Computed values

crystal  symmetry  system  method  remark  result
N-for-O substitution at the (010)-plane 180° ferroelectric domain wall in o-phase (Pca2_1) HfO2  -  with the tetragonal pattern reversed and the polar layers in register, which is locally Pbca, at -2% biaxial strain across the polar axis, charge -1, defect at (0.25, 0.75, 0.25) of the non-polar parent's cell, 3-fold O site, one defect per 52 Å² of wall  LDA on r²SCAN+rVV10 geometries  not checked against measurements; uncorrected for its images' field, which can attract the wall  binding energy to the wall (positive if they attract) 0.033 eV; size of its energy difference between the two domains 0.000 eV
a-In-Ga-O (cation ratio In:Ga = 1:1)  -  O atom (bonded to 2 In and 2 Ga; to 2 In and 1 Ga without the defect; 3.42 Å from the defect) at an O vacancy holding two H (charge 0; as two H on metals; the missing O was bonded to 3 Ga; nearest metals Ga at 1.6 Å, Ga at 2.1 Å, Ga at 2.4 Å, In at 3.3 Å and Ga at 3.4 Å)  r2SCAN meta-GGA  such values missed their lab check; a learned potential made the glass; includes a lasting rearrangement of the glass  quadrupole coupling C_Q of ¹⁷O 3.26 MHz; field-gradient asymmetry η 0.69
amorphous In-Ga-Zn oxide (In:Ga:Zn = 3:2:1)  -  In atom (neighbours O at 2.07, 2.12, 2.15 and 2.20 Å; nearest metal Ga at 2.94 Å; 1.98 Å from the defect) with the most spin in its sphere at an O vacancy with one H 2.8 Å away (charge 0; as H on metal; the missing O was bonded to 1 In, 1 Ga and 2 Zn; the metals nearest to the vacant site are Ga at 2.0 Å, In at 2.0 Å, Zn at 2.2 Å, Zn at 2.5 Å and In at 3.6 Å)  r2SCAN meta-GGA  a learned potential made the glass; it may ionize in a larger cell; this form is never the stable one in HSE06  net s spin on the atom (in its PAW sphere) 0.065 electrons; net p spin on the atom (in its PAW sphere) 0.042 electrons; net d spin on the atom (in its PAW sphere) 0.008 electrons
m-HfO2  -  Sc-Li pair (Sc_Hf–Li_i), defect charge of 0  r2SCAN meta-GGA  -  Bader charge of O (one atom 3.2 Å from the defect's centre) -1.35 e; Bader charge of Hf (mean over 2 atoms 3.4 Å from the defect's centre) 2.64 e; Bader charge of O (one atom 3.6 Å from the defect's centre) -1.36 e; Bader charge of Hf (one atom 3.7 Å from the defect's centre) 2.62 e; Bader charge of O (one atom 5.4 Å from the defect's centre) -1.35 e
single-layer ZrS2 stacked on polar single-layer CuBiP2S6  -  ZrS2 on the polar layer's Cu-bearing face, √3×√3 on 1×1 cells twisted by 30°, polar layer strained to fit with its dipole pointing at the interface  HSE06 on r²SCAN+rVV10 geometries  not checked against measurements  theoretical band gap 1.38 eV
N dangling bond (backed by three Ga) with added OH near the interface of Si3N4 on the polar faces of GaN  -  interface 2 (Si3N4 on N-polar GaN(000-1)), 1.0 Å into the GaN  HSE06 hybrid DFT  one site in one model; its depth differs with its charge  net spin moment (charge state +1) 1 μB; largest Hirshfeld spin of one atom, on N (charge state +1) 0.73 μB
α-cristobalite SiO2(101) slab with 4.9 single Si–OH groups per square nanometer of surface  -  reaction O-NbF4* + H2O → O-NbF3(OH)* + HF (co-reactant's ligand exchange; following O-H* + NbF5 → O-NbF4* + HF; the grafted Nb is bonded to one O and one OH of the surface), periodic cell with a 1.63 nm² cross section  rev-vdW-DF2//r²SCAN+rVV10  r2SCAN+rVV10 missed its lab check on barriers  activation barrier (from the adsorbed state) 0.87 eV; transition-state energy (relative to the separated reactants) -0.04 eV; reverse barrier (from the adsorbed products) 0.04 eV; overall barrier (largest rise from any state to a later one, desorption included) 1.33 eV
tetragonal TiAl3  I4/mmm  Mo diffusion via vacancies, starting from an Mo_Al–V_Al pair, whose minimum-energy arrangement puts Mo on the Ti sublattice  r2SCAN meta-GGA  not checked against measurements; a lower, disordered structure isn't counted; an upper bound; activation energies built on it missed their lab check  migration barrier (within the (001) plane) 1.91 eV; upper bound on the migration barrier (in all three dimensions) 2.27 eV; top of the highest hop in which the guest moves (above the lowest guest-vacancy pair) 1.47 eV
dissociation CH3OH* → CH3O* + H* on the Mo(110) surface precovered with 1.1 toluene molecules per nm²  -  simulation cell of 1.75 nm² in the surface plane  optB88-vdW//rev-vdW-DF2  the same calculation in rev-vdW-DF2 missed its lab check on clean surfaces' barriers  activation barrier from the adsorbed reactant 0.28 eV; reverse activation barrier from the separately adsorbed products 1.89 eV
clean wurtzite ZnO(10-10)  -  surface Zn atom (bonded to 3 O, and to Cl of the adsorbate; 0.1 Å below the adsorbate-free surface's top heavy atom) beside the adsorbed product of the step Si2Cl6 → SiCl3* + SiCl3* (SiCl3 = trichlorosilyl), θ = 0.75 nm⁻²  r²SCAN on r²SCAN+rVV10 geometries  the product may have lower forms  Bader charge of Zn (ground state) 1.25 e; Bader charge of Zn (with the core hole, counting its charge) 1.83 e
baddeleyite (ZrO2)  -  Mg-N pair (Mg_Zr–N_O), charge +2, at a 3-fold site of O, C1 symmetry, local vibrational mode: the 2nd highest of 2, an asymmetric O-N-O stretch  r2SCAN meta-GGA  -  share of the mode's kinetic energy (on the defect's N) 0.54; share of the mode's kinetic energy (on an O 1.37 Å from the defect's N) 0.32; share of the mode's kinetic energy (on an O 1.31 Å from the defect's N) 0.08
amorphous Ga-Zn oxide (Ga:Zn = 1:1)  -  Zn atom (bonded to 4 O; 3.87 Å from the defect) at an O vacancy holding one H (charge -1; as H on metal; the missing O was bonded to 1 Ga and 3 Zn; nearest metals Zn at 1.7 Å, Ga at 1.7 Å, Zn at 1.8 Å, Zn at 2.1 Å and Zn at 3.7 Å)  LAK on r²SCAN geometries  such values missed their lab check; a learned potential made the glass; it may ionize in a larger cell; metals trap two of the electrons  quadrupole coupling C_Q of ⁶⁷Zn 19.1 MHz
wurtzite BeO  -  Li-on-Be substitution (Li_Be), μ_tot(q = +1) = 2 μB, μ_tot(q = 0) = 1 μB  DD-r²SCAN  such values missed their lab check  vertical emission energy if radiative (electron capture at charge +1) 8.89 eV; vertical photoionization energy (hole release from charge +1) 2.83 eV
hexagonal Ti5Si3  P6_3/mcm  Cl diffusing interstitially, ∥ [001] (fastest axis), P_Cl2 = 1 bar, hypothetical dilute solid solution with no compound formed  r²SCAN + harmonic transition-state theory  not checked against measurements; one saddle of the network is mostly a move of host atoms, with an assumed prefactor; beyond the dilute limit, so only a formal value  log10 of the permeability in atoms/(m s) (100 °C) -0.3; log10 of the permeability in atoms/(m s) (400 °C) 7.3; log10 of the permeability in atoms/(m s) (800 °C) 10.8
amorphous In-Ga-Zn-O (In:Ga:Zn = 2:3:1)  -  Ga atom (bonded to 4 O; 2.50 Å from the defect) at interstitial H (charge -1; as H on metal; nearest metals Ga at 1.6 Å, Ga at 2.3 Å, Ga at 2.5 Å, Ga at 2.7 Å and Ga at 3.0 Å)  LAK on r²SCAN geometries  such values missed their lab check; a learned potential made the glass; usually not the lowest form at this charge  quadrupole coupling C_Q of ⁷¹Ga 20.0 MHz
CuAu-I ordered In0.5Ga0.5As  -  Sn-vacancy pair (Sn_In–V_Ga), In and Ga in alternate (001) planes (the real alloy is mostly random), charge -2, atom: As with 1 Ga at 2.42 Å and 2 In at 2.60 Å, 2.2 Å from the defect  r2SCAN meta-GGA  -  Bader charge of As (ground state) -0.55 e; change in the Bader charge of As (from the perfect crystal) 0.14 e
gas-phase dissociative ionization e⁻ + CrCp(CO)(NO) → CrCp(CO)⁺ + NO + 2 e⁻  -  -  r²SCAN-D4//ωB97X-D3(BJ)  not checked against measurements  thermochemical threshold energy at 0 K 9.46 eV
zircon-type HfSiO4  -  Si-vacancy pair (Si_Hf–V_Hf), most favourable atomic arrangement for each defect charge  r2SCAN meta-GGA  the supercell may bias an open shell's anisotropy; not checked against measurements  slope of the formation energy with tensile biaxial strain in the (001) plane (charge 0) 45 meV/%; slope of the formation energy with tensile strain under uniaxial stress along [100] (charge 0, minimum over orientations) -22 meV/%; slope of the formation energy with tensile strain under uniaxial stress along [100] (charge 0, maximum over orientations) 64 meV/%
melt-quenched amorphous InGaZnO4 (quench rate 3 K/ps)  -  Ga atom (bonded to 4 O at 1.84 to 1.87 Å), quenched structure 6, no defects  r2SCAN meta-GGA  such values missed their lab check; a learned potential made the glass  quadrupole coupling C_Q of ⁷¹Ga 10.9 MHz; field-gradient asymmetry η 0.69
bare Cu(111) slab  -  C atom (bonded to 3 H and C; one of 4 alike) of intact adsorbed Hf(NEtMe)4, θ = 0.67 nm⁻²  PBEsol ΔSCF on r²SCAN+rVV10 geometries  not checked against measurements; the hole is probably overscreened in this small cell; a charge-transfer final state, so the main line may lie higher  core-level C 1s binding-energy shift (relative to C bonded to 3 H and C in gaseous Hf(NEtMe)4, after adding the adsorbate-free surface's work function) 0.43 eV
O vacancy with 2 N in place of 2 O beside it near the interface of Al2SiO5 on GaN(0001)  -  Ga-face (0001) GaN/a-Al2SiO5 interface 1, 0.8 Å into the Al2SiO5  HSE06 hybrid DFT  one site in one model; involves a charge at which two N have bonded as N2 or its anion; the defect moves or rebonds away from this site  net spin moment (charge state +2) 0.00 μB
SH/H-terminated Ge(100)-(2×1) (one of each per dimer, all SH on the same side of the dimer row)  -  band of the S-H stretch of SH bonded to Ge (one mode per cell), lateral cell size 1.3 nm²  DFT (PBEsol)  not checked against measurements; rough, from few k-points  infrared intensity (per cell, summed over both in-plane directions) 42 km/mol
amorphous Ga-Zn oxide (Ga:Zn = 5:1)  -  Zn atom (bonded to 4 O at 1.97 to 2.07 Å), defect-free, quenched sample 4  r2SCAN meta-GGA  such values missed their lab check; a learned potential made the glass  quadrupole coupling C_Q of ⁶⁷Zn -11.5 MHz; field-gradient asymmetry η 0.63
HfS2 (P-3m1) with N on 2.08% of the S sites (6.2×10²⁰ cm⁻³)  -  bulk layered crystal, periodic array of neutral dopants, at the undoped r2SCAN+rVV10 lattice, no spin-orbit coupling  LAK on r²SCAN+rVV10 geometries  not checked against measurements  dopant scattering potential for holes (rms matrix element times cell volume, between states 0.58 Å⁻¹ apart and 0.04 eV from the band edge) 28 eV Å³
reaction N2H4* → 2 NH2* on Ir(211) precovered with 1.6 hfac per nm²  -  1.82 nm² cell, hfac: hexafluoroacetylacetonate  rev-vdW-DF2  not checked against measurements  reaction energy (each species adsorbed separately) -1.88 eV
polar orthorhombic (Pca21) Hf0.5Zr0.5O2 with S on 1.56% of the anion sites  -  stress-free, one quasi-random Hf16Zr16O63S cell, uniform polarization reversal with the polar and spacer layers swapping roles  r²SCAN+rVV10  not checked against measurements  energy of the reversed state relative to the start, with the dopants left in place 24.7 meV per formula unit; spontaneous polarization (half the charge switched along c) 53.2 μC/cm²
intermediate II of the aqueous-phase, H3PO4-assisted hydrolysis of Si–O in SiF3–OSi(OH)F2 (SiO2 cluster)  -  3 further explicit waters, etchant at 1 mol/L, associative path; at this point: adduct  ωB97M-V/SMD//B3LYP-D4  -  Si-O Wiberg bond order (bond to the leaving group) 0.64; intrinsic atomic orbital charge on the central Si 2.02 e; intrinsic atomic orbital charge on the leaving O -1.03 e
substitutional Sn at the Ti site 4.6 Å below the Si/Ti-terminated C54-TiSi2(131) surface  -  a < b < c setting  RPBE on rescaled rev-vdW-DF2 geometries  the same calculation in rev-vdW-DF2 missed its lab check on pure metals  substitution energy (Sn taken from solid α-Sn, Ti returned to solid Ti) 4.07 eV
Si-N cleavage by aqueous HF/H3PO4 in a Si(CH3)3-NHSiH3 cluster representing SiCN  -  extra explicit H2O: 3, etchant: 1 mol/L, preassociated, pathway: direct, no adduct  ωB97M-V/SMD//B3LYP-D4  this method missed its lab check; a lower path may exist; ωB97M-V's Si-N barriers are far below those from measured etch rates  Gibbs energy barrier at 25 °C (largest rise from the reactants or any minimum reached first) 34.0 kJ/mol; log10 of the Eyring rate per bond in s⁻¹ (25 °C, 1 mol/L of preassociated etchant) 6.8
Co adatom on Co(1 ML)/Ru(0001), pseudomorphic  -  -  DFT (PBEsol)  not checked against measurements; it's partly embedded in the top layer; the added element's arrangement is assumed  barrier for exchange with a surface atom 0.417 eV
net reaction Rh(CH2CHCH2)(CO)2 (gas) + 3 O2 (gas) ⟶ Rh (solid) + 3 CO2 (gas) + 2 CO (gas) + 5/2 H2 (gas)  -  -  ωB97M-V with measured sublimation enthalpies  this method missed its lab check  reaction enthalpy at 298 K -12.52 eV
β-Si3N4(0001) with 6.0 NH2 and 6.0 NH per nm²  -  band of the wag of NH2 bonded to Hf and Si (one mode per cell) at the reacting site before the step N-Hf(NH2)(NMe2)2* + NH3 → N-Hf(NH2)2(NMe2)* + HNMe2 (earlier: Hf(NMe2)4 binds at N-H and loses NMe2 as HNMe2, then NH3 replaces the grafted group's NMe2 with NH2, releasing HNMe2), 1.5 nm² cell  r²SCAN+rVV10  such values missed their lab check in r2SCAN+rVV10  harmonic wavenumber 812 cm-1